chalcopyrite AgAlSe$_2$, In$_{\mathrm{Al}}$ defect, 1 in 10
functional: PET-OMat-S+D3(BJ) (machine-learned potential)
ΔE$_{sub}$: 0.85 eV

Sc2AlN (space group P63/mmc)
functional: PET-OMAD-S (machine-learned potential)
Voigt–Reuss–Hill shear modulus: 65.14 GPa
E$_{VRH}$: 160.4 GPa
elastic stiffness constant C$_{11}$: 191.4 GPa
elastic stiffness constant C$_{12}$: 66.26 GPa
elastic stiffness constant C$_{13}$: 45.91 GPa
elastic stiffness constant C$_{33}$: 197.2 GPa

Cr$_2$NbS$_4$Se$_2$ (space group Cm, no. 8)
functional: r2SCAN+rVV10
average volume per atom: 19.6 Å3/atom

Ag$_2$O$_3$ (space group Fdd2, no. 43), Ir$_{\mathrm{Ag}}$ defect, 1 in 12
functional: DFT (r2SCAN)
remark: doubtful
ΔE$_{sub}$: -1.73 eV

FeNaP (space group P4/nmm, no. 129)
functional: DFT-PBEsol
average volume per atom: 15.7 Å3/atom

Cu$_5$PtSc$_6$ (space group Cmmm, no. 65), neutral Pt$_{\mathrm{Cu}}$ defect (site 1 of 3), 36-atom cell
functional: HSE03
average DOS within approximately ±0.4 eV of the Fermi level: 0.544 states/eV per atom

Y3Sb2S (space group P-3m1), (10-10) surface, 7.2 Å film
functional: DFT-PBEsol
surface energy γ: 1.37 J m-2

In2Al3Sb5 (space group Imm2), (010) surface, 11.1 Å film
functional: hybrid DFT (HSE06)
theoretical min. direct gap: 1.690 eV

CdSe (space group Fm-3m, no. 225), I$_{\mathrm{Se}}$ defect, 1 in 16
functional: hybrid DFT (HSE06)
theoretical widest gap in the density of states around E$_F$: 0.212 eV
theoretical HOMO-LUMO energy gap ΔE$_{HL}$: 0.000 eV
experiment: undoped CdSe (P63mc): band gap 1.7 eV (300 K)

tetragonal K2N4TiW (space group I-4), neutral titanium-on-potassium antisite (site 1 of 2), supercell size: 40 atoms, reference: pure elements
functional: DFT-PBEsol
E$_f$: 3.46 eV

Zn5SeTe4 (space group I-4)
functional: PET-OMat-S+D3(BJ) (machine-learned potential)
average volume per atom: 27.0 Å3/atom

Pd$_4$Sn (space group Fdd2, no. 43)
functional: HISS
average DOS within approximately ±0.2 eV of the Fermi level: 0.317 states/eV per atom

Mo$_4$V$_3$ (space group I4/mmm, no. 139), (100) slab, 4.6 Å film
functional: hybrid DFT (HSE06)
average DOS within approximately ±0.2 eV of the Fermi level: 0.726 states/eV per atom

PtZn3 (space group I4/mmm), (100) surface, 7.6 Å film
functional: hybrid DFT (HSE06)
theoretical energy band gap: 0.00 eV

Ir (space group R-3m, no. 166), (0001) slab, 13.3 Å film
functional: DFT (r2SCAN)
average nearest-neighbor distance: 2.680 Å
distance between the top and bottom atomic planes of the slab: 10.96 Å
shortest interatomic distance: 2.670 Å

AgCa$_2$O$_6$Te (space group P1, no. 1), F$_{\mathrm{O}}$ defect (site 4 of 6), 1 in 18
functional: SevenNet-l3i5 (machine-learned potential)
ΔE$_{sub}$: -2.38 eV